Computed values

When P in an interstitial position in C49 hafnium disilicide is calculated with r2SCAN (remark: with one Si atom pushed out of its site, with the framework broken), the Eb of one added P atom is -3.47 eV.
We ran r2SCAN on P in an interstitial position in Hf12TiN7 (space group R-3) and found that its Eb of one added P atom is 1.33 eV, its relaxation volume of one P interstitial is 15.0 Å3 and its net cell magnetic moment change ΔM for one added P atom is 0.00 μB.
We ran r2SCAN on P in an interstitial position in L12-ordered Cu3Ag and found that its Eb of one added P atom is -0.36 eV, its relaxation volume of one P interstitial is 19.0 Å3 and its net cell magnetic moment change ΔM for one added P atom is 0.00 μB.
When P in an interstitial position in spinel tricobalt tetrasulfide is calculated with r2SCAN (remark: with one Co atom pushed out of its site, may include the filling of a band), the Eb of one added P atom is -1.53 eV.
When P in an interstitial position in Sc5TaN6 (space group C2/m) is calculated with r2SCAN (remark: with one N atom pushed out of its site), the Eb of one added P atom is -6.37 eV and the relaxation volume of one P interstitial is 23.5 Å3.
When P in an interstitial position in Th4Pd15Zn (space group P4/mmm) is calculated with r2SCAN, the Eb of one added P atom is 0.66 eV, the relaxation volume of one P interstitial is 17.1 Å3 and the net cell magnetic moment change ΔM for one added P atom is 0.00 μB.
When P in an interstitial position in Ni5Si2 (space group Cccm) is calculated with r2SCAN (remark: with one Si atom pushed out of its site, with the framework broken), the Eb of one added P atom is -0.24 eV.
When interstitial P in Sc3In2Te6 (space group C2/m) is calculated with r²SCAN+rVV10, the Eb of one added P atom is -1.05 eV, the relaxation volume of one P interstitial is 28.6 Å3 and the net cell magnetic moment change ΔM for one added P atom is 0.00 μB.
We ran r2SCAN on P in an interstitial position in Mn2FeGe3 (space group Cmmm) (remark: with one Ge atom pushed out of its site, with the framework broken) and found that its Eb of one added P atom is -0.74 eV.
We ran r2SCAN on interstitial P in L12 HfAl3 (space group Pm-3m) (remark: sensitive to the k-mesh, with the framework broken) and found that its Eb of one added P atom is -2.63 eV.
We ran r2SCAN on P in an interstitial position in La2Ga6Al (space group P-3m1) (remark: sensitive to the k-mesh, with the framework broken) and found that its Eb of one added P atom is -0.48 eV.
We ran r2SCAN on P in an interstitial position in Sc4HfN4 (space group R-3m) and found that its Eb of one added P atom is 2.70 eV, its relaxation volume of one P interstitial is 15.7 Å3 and its net cell magnetic moment change ΔM for one added P atom is 0.00 μB.